trigonal Ba3O9Sn2Ti (P-3m1) by SevenNet-l3i5 (machine-learned potential) -> bulk modulus 147 GPa
trigonal SnO2 (tin dioxide) (P3_221) by GW (G0W0@PBE) -> theoretical band gap 3.42 eV; vs expt.: SnO2 (P42/mnm): band gap = 3.6 eV (0 K)
MoS6TaW, isolated sheet, -1.2% biaxial strain in its plane by r2SCAN -> density of states within about 0.2 eV of the Fermi level 0.317 states/eV per atom, energy relative to the unstrained cell 4.853 meV/atom, mean in-plane stress, positive in tension -2.205 N/m
monoclinic Ge4MnTa (C2/m), -1.2% uniaxial strain along [010] by PBEsol -> magnetic moment 0.17 μB per atom